{"compound": "amorphous In-Ga-Zn oxide (In:Ga:Zn = 1:3:2)", "system": "Ga atom (with a share of the trapped electrons; neighbours O at 1.83, 2.02 and 2.05 Å; nearest metal Zn at 2.37 Å; 1.56 Å from the defect) at an O vacancy holding one H (charge -1; as H on metal; the missing O was bonded to 2 Ga and 1 Zn; nearest metals Ga at 1.6 Å, Zn at 1.7 Å, Ga at 1.9 Å, Ga at 2.9 Å and Zn at 3.4 Å)", "method": "r2SCAN", "remark": "a learned potential made the glass; it may ionize in a larger cell; metals trap two of the electrons, and in HSE06 such forms are almost never as stable as charge +1", "change in atomic-sphere s occupancy Δn_s (same atom, with the defect minus without)": 0.16}
{"compound": "the reaction SiH3N(CH3)2* → SiH2N(CH3)2* + H* on Si-terminated C54-TiSi2(111) precovered with 1.7 C6H6 per nm²", "system": "1.82 nm² cell", "method": "RPBE//rev-vdW-DF2", "remark": "any barrier to entering the layer is left out", "transition-state energy referenced to the vapour-phase reactant [eV]": 0.04}
{"compound": "restructured form of amorphous SiO2 with F", "system": "one impact of a neutral 35 eV Ar atom, incident along the normal, aimed at a point 0.1 Å from the highest atom, which is F, on a line that passes 0.10 Å from F 0.8 Å above the top and 1.02 Å from Si 0.4 Å below the top, slab at 0 K", "method": "r²SCAN molecular dynamics", "remark": "not checked against measurements; a longer run might end differently; the slab is thin for this impact; one trajectory, not a mean; a learned potential made the glass", "number of the slab's bonds left broken between the atoms that remain, after relaxing": 1, "number of bonds formed in the slab between the remaining atoms after relaxation": 2}
{"compound": "amorphous In-Ga oxide (In:Ga = 1:2)", "system": "In atom (bonded to 6 O; 3.35 Å from the defect) at interstitial H (charge -1; as H on metal; nearest metals Ga at 1.7 Å, Ga at 1.9 Å, In at 3.3 Å, Ga at 3.4 Å and Ga at 3.4 Å)", "method": "HSE06 on r²SCAN geometries", "remark": "such values missed their lab check, which had only other elements; a learned potential made the glass; usually not the lowest form at this charge; the sign means little, as η is near 1", "¹¹⁵In quadrupole coupling C_Q (eQV_zz/h) [MHz]": -218}
{"compound": "a-Ga-Zn-O (cation ratio Ga:Zn = 1:5)", "system": "Zn atom (bonded to 5 O; to 4 O without the defect; 2.73 Å from the defect) at interstitial H (charge -1; as a hydroxyl; nearest metals Zn at 2.4 Å, Zn at 2.6 Å, Zn at 2.7 Å, Zn at 2.7 Å and Zn at 2.7 Å)", "method": "r2SCAN", "remark": "not checked against measurements; a learned potential made the glass; metals trap two of the electrons, and in HSE06 such forms are almost never as stable as charge +1; includes a lasting rearrangement of the glass; without the cell's charged background, about 0.2 eV higher per unit of positive charge; with the core hole its sign may differ", "Zn 1s binding energy shift in the initial-state approximation, relative to the Zn mean in the pristine film [eV]": -0.20, "Zn 1s BE shift (initial state only, same atom, defective minus pristine) [eV]": -0.13}
{"compound": "Ni(CO)2/Si-terminated NiSi2(111) with an Ni precoverage of 15.6 nm⁻²", "system": "1.15 nm² surface supercell", "method": "rev-vdW-DF2", "total net Bader charge summed over the adsorbate atoms [e]": -0.28, "ΔΦ (after minus before adsorption) [eV]": 0.42, "highest harmonic vibrational frequency of the adsorbate [cm-1]": 1910}
{"compound": "wurtzite AlN", "space_group": "P63mc", "system": "complex of Be on the Al site and Mg on the Al site (BeAl–MgAl), charge 0, spin 1, about C1 symmetry, nucleus: Al with 4 N at 1.87 to 1.90 Å, 1.88 Å from the atom with the most spin", "method": "PBEsol on HSE06 geometries", "quadrupole coupling constant C_Q(²⁷Al) [MHz]": 4.45, "net unpaired spin inside the atomic Voronoi polyhedron [electrons]": 0.001}
{"compound": "monoclinic HfO2(001) on amorphous SiO2", "system": "interstitial H (charge -1; 1.5 Å into the amorphous SiO2 from the interface; nearest its centre are H at 0.0 Å, Si at 1.5 Å and O at 2.3 Å) in a stack", "method": "PBEsol on HSE06 geometries", "remark": "atoms' shifts narrowly missed their lab check; one small model of the interface; atoms move off their sites", "initial-state ΔBE(O 1s) due to the defect (single atom, higher ΔBE of 2 site types 3.7 Å from defect center) [eV]": -0.79, "defect-induced initial-state Si 2p binding-energy shift for one atom 3.9 Å from the defect center (lower-valued of 2 site types at that distance) [eV]": -0.38, "initial-state ΔBE(Si 2p) due to the defect (single atom, higher ΔBE of 2 site types 3.9 Å from defect center) [eV]": -0.21, "initial-state contribution to the defect-induced Hf 4f binding-energy shift of an atom 3.9 Å from the defect's center [eV]": -0.25}
{"compound": "zinc-blende InP", "space_group": "F-43m", "system": "C on P's site next to C on P's site, charge +2, atom: In with 1 C at 2.32 Å, 2 P at 2.62 Å and 1 In at 3.05 Å, 1.9 Å from the defect", "method": "HSE06 ΔSCF on r²SCAN geometries", "remark": "such values missed their lab check, which had only other elements; one k-point can split like atoms by about 0.3 eV", "In 3d core-level shift (CLS) referenced to the ideal bulk crystal [eV]": 0.61}
{"compound": "Si28B6P4O75 model of BPSG with three B and two P for every 14 Si", "system": "reaction P-O + HBr → P-Br + H-O of one molecule with one P-O bond, transition-state structure at a typical bond of length 1.56 Å, where the P under attack has 4 O neighbors and the departing O has 1 P and 1 Si, at 138° to the bond", "method": "r²SCAN+rVV10", "remark": "the glass is a bond-switching model", "leaving-group distance d(P–O_lg) at the attacked P [Å]": 1.91, "P(attacked)–Br(molecule) distance [Å]": 2.61, "distance between the Br of the molecule and the transferred H [Å]": 2.01, "distance between the leaving-group oxygen and the transferring hydrogen [Å]": 1.01}
{"compound": "rock-salt MgO", "system": "complex of Sc on the Mg site and Sc on the Mg site (ScMg–ScMg), charge 0, spin 1, about D2h symmetry, nucleus: O with 6 Mg at 2.06 to 2.11 Å, 4.77 Å from the atom with the most spin, mean of 4 alike", "method": "r²SCAN on HSE06 geometries", "¹⁷O C_Q [MHz]": 0.15, "net unpaired spin inside the atomic Voronoi polyhedron [electrons]": 0.000}
{"compound": "4H-SiC", "system": "Re on the Si site (ReSi), energetically preferred configuration in each charge state", "method": "DD-r²SCAN", "remark": "not checked against measurements", "(0/1−) acceptor level above the valence band [eV]": 2.77, "pressure dependence of the (0/-1) level above E_V, d(E_T − E_V)/dP [meV/GPa]": 5, "pressure coefficient of the depth of the (0/-1) charge transition level below the conduction band edge [meV/GPa]": -2}
{"compound": "amorphous In-Ga-Zn oxide (In:Ga:Zn = 3:1:1)", "system": "In atom (neighbours O at 2.07, 2.08 and 2.09 Å; H at 1.71 Å; nearest metal Zn at 3.05 Å; 1.71 Å from the defect) at an O vacancy holding one H (charge -1; as H on metal; the missing O was bonded to 3 In and 1 Ga; nearest metals Ga at 1.6 Å, In at 1.8 Å, In at 2.3 Å, In at 2.7 Å and In at 3.4 Å)", "method": "LAK on r²SCAN geometries", "remark": "such values missed their lab check, which had only other elements; a learned potential made the glass; metals trap two of the electrons, and in HSE06 such forms are almost never as stable as charge +1", "¹¹⁵In quadrupole coupling C_Q (eQV_zz/h) [MHz]": -277, "EFG asymmetry parameter η": 0.19}
{"compound": "WO3 (amorphous)", "system": "one H2 molecule", "method": "transition-state theory on rev-vdW-DF2 on r²SCAN+rVV10 geometries", "remark": "not checked against measurements; a learned potential made the glass; its cells are open ones, with large voids; may be far too high, as there is hardly a barrier; uncertain by an order of magnitude or more; a real film may be far more permeable; in some cells a lower path may be missing, or the top is approximate, as no saddle converged", "log10 of the permeation coefficient in mol/(m·s·Pa) (low-pressure limit, 25 °C, median of 3 cells)": -11.0, "log10 of the permeation coefficient in mol/(m·s·Pa) (low-pressure limit, 200 °C, median of 3 cells)": -11.1, "log10 of the permeation coefficient in mol/(m·s·Pa) (low-pressure limit, 400 °C, median of 3 cells)": -11.0}
{"compound": "rutile TiO2", "space_group": "P42/mnm", "system": "Ir on the Ti site (IrTi), charge +1, spin 1, about D2h symmetry, nucleus: Ir with 6 O at 1.91 to 1.97 Å, part of the defect and with the most spin", "method": "HSE06", "net unpaired spin inside the atomic Voronoi polyhedron [electrons]": 1.179, "s-orbital spin population in the atom's PAW sphere [electrons]": 0.066, "p-orbital spin population in the atom's PAW sphere [electrons]": 0.007, "N_d↑ − N_d↓ in the atom's PAW sphere [electrons]": 1.198}
{"compound": "N_O + H near the interface of amorphous SiO2 on amorphous InGaZnO4", "system": "at a depth of 1.3 Å in amorphous InGaZnO4 from interface 1", "method": "HSE06", "remark": "one site in one model; the passivant doesn't stay bonded at the defect", "total spin magnetic moment (q = +4) [Bohr magnetons]": 2, "highest Hirshfeld atomic spin density, on N, q = +4 [Bohr magnetons]": 1.10}